Computed values

| formula | space group | system | method | remark | result |
|---|---|---|---|---|---|
| tetragonal Ag$_{4}$ZrSe$_{4}$ | I$\bar{4}$2m, no. 121 | n-type carriers | r2SCAN + spin-orbit coupling | - | thermoelectric power at 600 K and a carrier density of 1e+18 cm⁻³ -451 μV/K; thermoelectric power at 600 K and a carrier density of 1e+19 cm⁻³ -258 μV/K; thermoelectric power at 600 K and a carrier density of 1e+20 cm⁻³ -98 μV/K |
| cubic Cs$_{2}$TlBiF$_{6}$ | Fm$\bar{3}$m, no. 225 | n-type carriers | r2SCAN + spin-orbit coupling | - | thermoelectric power at 600 K and a carrier density of 1e+18 cm⁻³ -484 μV/K; thermoelectric power at 600 K and a carrier density of 1e+19 cm⁻³ -289 μV/K; thermoelectric power at 600 K and a carrier density of 1e+20 cm⁻³ -120 μV/K |
| cubic Ba$_{2}$DyBiO$_{6}$ | Fm$\bar{3}$m, no. 225 | n-type carriers | r2SCAN + spin-orbit coupling | - | thermoelectric power at 600 K and a carrier density of 1e+18 cm⁻³ -596 μV/K; thermoelectric power at 600 K and a carrier density of 1e+19 cm⁻³ -399 μV/K; thermoelectric power at 600 K and a carrier density of 1e+20 cm⁻³ -210 μV/K; thermoelectric power at 600 K and a carrier density of 1e+21 cm⁻³ -69 μV/K |
| ThOS | P4/nmm | electrons | HSE06 + spin-orbit coupling | - | thermoelectric power at 600 K and a carrier density of 1e+18 cm⁻³ -485 μV/K; thermoelectric power at 600 K and a carrier density of 1e+19 cm⁻³ -289 μV/K; thermoelectric power at 600 K and a carrier density of 1e+20 cm⁻³ -117 μV/K |
| cubic Cs$_{2}$KYF$_{6}$ | Fm$\bar{3}$m, no. 225 | hole carriers | HSE06 + spin-orbit coupling | The holes are so heavy that they may hop rather than move in bands, which the calculation assumes | thermoelectric power at 600 K and a carrier density of 1e+18 cm⁻³ 926 μV/K; thermoelectric power at 600 K and a carrier density of 1e+19 cm⁻³ 727 μV/K; thermoelectric power at 600 K and a carrier density of 1e+20 cm⁻³ 529 μV/K; thermoelectric power at 600 K and a carrier density of 1e+21 cm⁻³ 331 μV/K |
| monoclinic In$_{2}$Se$_{5}$ | Cc, no. 9 | n-type carriers | r2SCAN + spin-orbit coupling | - | thermoelectric power at 600 K and a carrier density of 1e+18 cm⁻³ -473 μV/K; thermoelectric power at 600 K and a carrier density of 1e+19 cm⁻³ -280 μV/K; thermoelectric power at 600 K and a carrier density of 1e+20 cm⁻³ -127 μV/K; thermoelectric power at 600 K and a carrier density of 1e+21 cm⁻³ -69 μV/K |
| orthorhombic potassium rhodanide | - | n-type carriers | HSE06 + spin-orbit coupling | - | thermoelectric power at 600 K and a carrier density of 1e+18 cm⁻³ -654 μV/K; thermoelectric power at 600 K and a carrier density of 1e+19 cm⁻³ -456 μV/K; thermoelectric power at 600 K and a carrier density of 1e+20 cm⁻³ -265 μV/K; thermoelectric power at 600 K and a carrier density of 1e+21 cm⁻³ -106 μV/K |
| orthorhombic Na$_{2}$AuBi | Cmcm, no. 63 | hole carriers | r2SCAN + spin-orbit coupling | The undoped crystal's own electrons and holes change the coefficient by 10 μV/K or more up to 10¹⁸ per cm³ at 300 K, up to 10¹⁹ at 600 K and up to 10²⁰ at 900 K, and the second set's often at heavier doping and lower temperature too. Those values hang on the gap, and on giving electrons and holes the same relaxation time. r2SCAN usually makes a gap too narrow. HSE06 gives these bands a gap of 0.39 eV | thermoelectric power at 600 K and a carrier density of 1e+18 cm⁻³ 75 μV/K; thermoelectric power at 600 K and a carrier density of 1e+19 cm⁻³ 276 μV/K; thermoelectric power at 600 K and a carrier density of 1e+20 cm⁻³ 191 μV/K; thermoelectric power at 600 K and a carrier density of 1e+21 cm⁻³ 69 μV/K |
| monoclinic Cu$_{2}$CdSnSeS$_{3}$ | Cm, no. 8 | hole carriers | r2SCAN + spin-orbit coupling | The undoped crystal's own electrons and holes change the coefficient by 10 μV/K or more up to 10¹⁸ per cm³ at 300 K, up to 10¹⁹ at 600 K and up to 10²⁰ at 900 K, and the second set's often at heavier doping and lower temperature too. Those values, of which some even have their sign reversed, hang on the gap, and on giving electrons and holes the same relaxation time. r2SCAN usually makes a gap too narrow. HSE06 gives these bands a gap of 0.97 eV | thermoelectric power at 600 K and a carrier density of 1e+18 cm⁻³ -100 μV/K; thermoelectric power at 600 K and a carrier density of 1e+19 cm⁻³ 254 μV/K; thermoelectric power at 600 K and a carrier density of 1e+20 cm⁻³ 301 μV/K; thermoelectric power at 600 K and a carrier density of 1e+21 cm⁻³ 131 μV/K |
| rhombohedral RbLuS$_{2}$ | R$\bar{3}$m, no. 166 | hole carriers | HSE06 + spin-orbit coupling | - | thermoelectric power at 600 K and a carrier density of 1e+18 cm⁻³ 607 μV/K; thermoelectric power at 600 K and a carrier density of 1e+19 cm⁻³ 411 μV/K; thermoelectric power at 600 K and a carrier density of 1e+20 cm⁻³ 228 μV/K; thermoelectric power at 600 K and a carrier density of 1e+21 cm⁻³ 87 μV/K |
| Ca5SnTe6 | C2/m | electrons | r2SCAN + spin-orbit coupling | - | thermoelectric power at 600 K and a carrier density of 1e+18 cm⁻³ -584 μV/K; thermoelectric power at 600 K and a carrier density of 1e+19 cm⁻³ -387 μV/K; thermoelectric power at 600 K and a carrier density of 1e+20 cm⁻³ -197 μV/K; thermoelectric power at 600 K and a carrier density of 1e+21 cm⁻³ -53 μV/K |
| anti-K2NiF4-type Sr$_{4}$P$_{2}$O | - | hole carriers | r2SCAN + spin-orbit coupling | - | thermoelectric power at 600 K and a carrier density of 1e+18 cm⁻³ 701 μV/K; thermoelectric power at 600 K and a carrier density of 1e+19 cm⁻³ 503 μV/K; thermoelectric power at 600 K and a carrier density of 1e+20 cm⁻³ 310 μV/K; thermoelectric power at 600 K and a carrier density of 1e+21 cm⁻³ 138 μV/K |